Within AM05, the (100) surface of YFeSi [P4/nmm] (12.0 Å film) is found to have a density of states within about 0.2 eV of the Fermi level of 0.931 states/eV per atom, a spin polarisation near the Fermi level of -33.22 % and a largest spin moment on one atom of 1.456 μB. Within mBEEF, Ga4 Nb2 Ti1 [I4/mmm] is found to have a density of states within about 0.2 eV of the Fermi level of 0.294 states/eV per atom. Ni1 P1 Rh1 [P4/nmm] was studied in HSE, where its density of states within about 0.2 eV of the Fermi level equals 0.088 states/eV per atom. Within GGA-PBEsol, a Gd1 In1 Pd1(10-10) slab [P-62m] (6.6 Å film) is found to have a density of states within about 0.2 eV of the Fermi level of 1.571 states/eV per atom, a spin polarisation near the Fermi level of -36.54 % and a largest spin moment on one atom of 7.024 μB. The (100) surface of VMoN [P4/nmm] (5.8 Å film) was studied in GGA-PBEsol, where its density of states within about 0.2 eV of the Fermi level equals 0.775 states/eV per atom. A sheet of VSiTe [P4/nmm] (3 layers) was studied in rMS-RPBEl, where its density of states within about 0.2 eV of the Fermi level equals 0.592 states/eV per atom. Ta4SnC2As [P-6m2] was studied in HSE, where its density of states within about 0.2 eV of the Fermi level equals 0.317 states/eV per atom. a F1 P1 Ru1 Sr1(100) slab [P4/nmm] (8.0 Å film) was studied in vdW-DF3-opt1, where its density of states within about 0.2 eV of the Fermi level equals 0.352 states/eV per atom. The (010) surface of Ru3Co2Ni2 [Cm] (5.1 Å film) was studied in r²SCAN, where its density of states within about 0.2 eV of the Fermi level equals 1.206 states/eV per atom, its spin polarisation near the Fermi level equals -12.10 % and its largest spin moment on one atom equals 1.962 μB. Within vdW-DF-cx, the (10-10) surface of Mg6MnGa2 [P-62m] (20.8 Å film) (remark: not the ground state) is found to have a density of states within about 0.2 eV of the Fermi level of 0.641 states/eV per atom, a spin polarisation near the Fermi level of -42.80 % and a largest spin moment on one atom of 3.465 μB. a Ca3 Zn4(010) slab [Immm] (8.8 Å film) was studied in HSE, where its density of states within about 0.2 eV of the Fermi level equals 0.641 states/eV per atom. A (11-20) film of SrAgCu (about 11 Å thick, with Pd for the outermost Ag) was studied in HSE (remark: doubtful), where its density of states within about 0.2 eV of the Fermi level equals 0.292 states/eV per atom. Within HSE, the (100) surface of Au3Sn4 [C2/m] (7.5 Å film) is found to have a density of states within about 0.2 eV of the Fermi level of 0.435 states/eV per atom. Within GGA-PBEsol, the (010) surface of MgLa2Pt2Al3 [Cm] (6.5 Å film) is found to have a density of states within about 0.2 eV of the Fermi level of 0.737 states/eV per atom. A (100) slab of Ag1 Ba1 Sb1 (about 7 Å thick (on the ordered crystal's own axes), with Li for the outermost Ag) was studied in HSE, where its density of states within about 0.2 eV of the Fermi level equals 0.352 states/eV per atom. Within r2SCAN+SOC, the (11-20) surface of Ta3MoGa2C2 [P3m1] (7.7 Å film) is found to have a density of states within about 0.2 eV of the Fermi level of 0.561 states/eV per atom.